DFT results

PbGe4 in R3m by OFR2 (remark: doubtful: it includes the strain energy of another functional's geometry) => formation energy 0.2 eV per atom
triclinic ScAsS₃Se in P1 by r2SCAN => calculated bandgap energy 1.2 eV
rhombohedral RbSnAs in R3m by MACE-MPA-0 (machine-learned potential) => softest optical mode frequency at q = 0 (negative if unstable) 58.23 1/cm
rhombohedral CaSrNF in R3m by EV93 (remark: doubtful) => hole effective mass mh* harmonically averaged over directions 4.389 m_e
PdNiIn2 in Fm-3m by LDA => density of electronic states g(E) within roughly 0.2 eV on either side of the Fermi level 0.381 states/eV per atom, average Fermi velocity 9.028 10⁵ m/s, polycrystalline shear modulus in the Voigt-Reuss-Hill approximation 35.52 GPa, Young's modulus (Voigt–Reuss–Hill average) 98.89 GPa, elastic constant C11 173.7 GPa, elastic constant C12 142.1 GPa
Ga2AlAsSb2 in P3m1, on the lattice of Ga2AlPSb2 by HSE06 => calculated bandgap energy 0.3 eV
PdAu2Sn4 in R-3m, +2% uniaxial strain along [0001] by r2SCAN+SOC => average volume per atom 23 Å³/atom
tetragonal Li₂InGaTe₄ in I-4 by SCAN+rVV10 => average volume per atom 31 Å³/atom
hexagonal InGaSSe in P6₃mc, +1.5% shear deformation between [1-100] and [0001] by MACE-MPA-0+D3(BJ) (machine-learned potential) (remark: without LO-TO splitting) => highest phonon wavenumber at q = 0 (without LO–TO splitting) 286 1/cm
tetragonal NaCu₂AsTe₄ in I-42m by PET-OMat-S (machine-learned potential) => formation energy -0.2 eV per atom
tetragonal lithium aluminum disulfide (LiAlS₂) in P-4m2 by LDA => formation energy -1.4 eV per atom
monoclinic LaLuSi₂O₇ in C2, in the unit cell of YLuSi₂O₇ by sX-LDA => calculated bandgap energy 6.4 eV
orthorhombic Ti₂Au₂In₃Ga in Fmmm by PBEsol => formation energy -0.3 eV per atom
cubic TiIrGe in F-43m by PET-OMAD-S (machine-learned potential) => bulk modulus B0 164 GPa
rhombohedral Pb₄SSe₃ in R-3m by r2SCAN => softest optical mode frequency at q = 0 (negative if unstable) 27.58 1/cm
orthorhombic CdMnSe₂ in Pmm2 by HSE06 (remark: not the ground state) => total magnetic moment per atom 1.2 μB per atom